Within PBEsol, In2NAs (space group P-4m2, #115) (remark: without LO-TO splitting) is found to have a top zone-centre optical mode of 405 cm⁻¹.

Within MACE-MPA-0+D3(BJ) (machine-learned potential), titanium orthosilicate (TiSiO4) (space group I-4, #82) (remark: without LO-TO splitting) is found to have a top zone-centre optical mode of 945 cm⁻¹.